DFT results

r2SCAN run on H interstitial in 4:1:1 (In:Ga:Zn) amorphous In-Ga-Zn oxide, 174-atom supercell, sample 5 (remark: a learned potential made the glass; not checked against measurements; the RPA puts such levels lower in energy; corrected for the glass's own relaxation; the trap may ionise in a larger cell) finished: Ec − E(+1/-1), lowest-energy site for each charge state = -0.99 eV
r²SCAN ΔSCF on r²SCAN+rVV10 geometries run on (2×2)-O/Ru(0001) (0.25 ML, hcp hollow), Zr atom (bonded to 3 N and 5 C, and to O of the surface) of intact adsorbed ZrCp(NMe2)3, θ = 0.99 nm⁻² (remark: its lab check passed, but had no case like this; its calibration, in a metal, may not carry over; less sure for a transition metal in a compound) finished: binding energy Eb of the zirconium 3d5/2 level with respect to the Fermi energy after calibration to one experimental line = 180.63 eV
PBE0-D3(BJ)//ωB97X-D3(BJ) run on gas-phase electron-impact dissociative ionization SiCl₂I₂ + e⁻ → I⁺ + SiCl₂I + 2e⁻ (remark: not checked against measurements) finished: thermochemical threshold at 0 K = 13.31 eV
rev-vdW-DF2 run on bare W(110) surface, ordered monolayer of the thiol C12H23F3S (R-SH → RS* + ½ H2, R = 12,12,12-trifluorododecyl), 1-molecule cell, 3.54 molecules/nm² finished: total number of gauche linkages in the tails = 0 per cell, mean molecule–substrate bond count = 4 per molecule, mean d(S_mol–W_surf) = 2.63 Å
r2SCAN run on indium zinc oxide (amorphous, 5 In per 1 Zn), O atom (bonded to 3 In; 2.91 Å from the defect) at an O vacancy holding one H (charge +1; as H on metal; the missing O was bonded to 4 In; nearest metals In at 2.2 Å, In at 2.3 Å, In at 2.5 Å, In at 2.7 Å and Zn at 2.9 Å) (remark: such values missed their lab check; a learned potential made the glass) finished: ¹⁷O quadrupole coupling constant (C_Q) = 6.12 MHz, EFG asymmetry parameter η = 0.75
ωB97X-D3(BJ) run on gaseous ReF3⁻, quartet, anion of: rhenium trifluoride finished: center-to-ligand d_min(Re–F) = 1.923 Å, longest Re(center)–F(ligand) distance = 1.929 Å, smallest angle subtended at rhenium by two bonded fluorine atoms = 83 °, maximum F-Re-F angle = 139 °
HSE06 run on ordered In₀.₁₂₅Al₀.₈₇₅N [Cm], As incorporated on the In sublattice, ordered alloy (remark: the host's gap may be too narrow) finished: (0/2+) defect level above the top of the valence band = 3.24 eV, (0/2+) defect level below the bottom of the conduction band = 1.31 eV
r²SCAN+rVV10//rev-vdW-DF2 run on reaction Al(CH3CH(CH2)CH3)3* + Ti(N(CH3)2)2Cl2* → Al(CH3CH(CH2)CH3)3Cl* + Ti(N(CH3)2)2Cl* on Al-terminated γ-TiAl(110) (remark: the same calculation in rev-vdW-DF2 missed its lab check; the slab's lower magnetic state isn't used) finished: Ea relative to separately adsorbed reactants = 0.77 eV